Computed values

EuKO₁₂P₄ [#14] by HSE06 hybrid DFT → computed least direct gap 3.73 eV
HfSe₃Sn [#11] by HSE06 hybrid DFT → computed least direct gap 0.55 eV, computed band gap with spin-orbit coupling 0.34 eV, computed least direct gap with spin-orbit coupling 0.55 eV
Ag₃Br₆Li₂Tl [#12] by r2SCAN+rVV10 → computed least direct gap 2.99 eV, computed band gap with spin-orbit coupling 2.40 eV
Cl₄CrK₂ [#123] by r2SCAN+U+rVV10 → computed least direct gap 3.16 eV
I₄Rb₃Tl [#139] by HSE06 hybrid DFT → computed least direct gap 3.82 eV, computed band gap with spin-orbit coupling 3.21 eV, computed least direct gap with spin-orbit coupling 3.21 eV
EuINa₂O₆ [#14] by HSE06 hybrid DFT → computed least direct gap 3.27 eV
Cs2Zn2Si8O19 [C2] by HSE06 hybrid DFT → computed least direct gap 6.45 eV, computed band gap with spin-orbit coupling 6.27 eV
F₆IrLiSr [#149] by HSE06 hybrid DFT → computed least direct gap 4.79 eV, computed band gap with spin-orbit coupling 4.42 eV, computed least direct gap with spin-orbit coupling 4.42 eV